Formula, System, Functional, Remark, Result
Ge on Zn's site with added H near the interface of amorphous Al2O3 on amorphous InGaZn4O7, 2.3 Å into the amorphous InGaZn4O7 from interface 1, HSE06, one site in one model; one charge is only metastable; the glass itself may hold the carrier; includes a wider rearrangement of the stack; its depth differs with its charge; this method missed its lab check, +3/+2 CTL referenced to the VBM of amorphous InGaZn4O7 3.05 eV
N_O with added H near the a-HfO2/a-InGaZn4O7 interface, "0.5 Å deep in a-InGaZn4O7, measured from interface 1", r2SCAN, one site in one model; a metastable level in HSE06; the glass itself may hold the carrier; the passivant doesn't stay bonded at the defect; its depth differs with its charge; the same calculation in HSE06 missed its lab check, +2/+1 CTL referenced to the VBM of amorphous InGaZn4O7 0.97 eV; +1/0 CTL referenced to the VBM of amorphous InGaZn4O7 0.42 eV